We ran r2SCAN meta-GGA on Cu1 Si1 Sr2 (No. 160) and found that its a is 4.214 Å and its length of lattice vector c is 24.66 Å. When a Zn atom occupying a B lattice site in h-boron nitride (1 in 24) is calculated with r2SCAN+rVV10, the a is 2.514 Å, the length of lattice vector c is 6.696 Å, the average distance from the dopant site to its 3 nearest neighbors is 1.868 Å and the lattice volume change on a per-atom basis is 3.689 %.